First-principles data

* aqueous [In(C5H8NO2)(H2O)4]²⁺, octahedral, singlet, ligand bound by 1 amine N and 1 carboxyl O; ligand, in any protonation state: L-prolinate: ωB97M-V/SMD//B3LYP-D4 with no outer waters Wiberg bond order from In to the ligand's carboxyl O 0.40, Wiberg bond order from In to the ligand's amine N 0.39, lowest Wiberg bond order from In to water 0.30, highest Wiberg bond order from In to water 0.32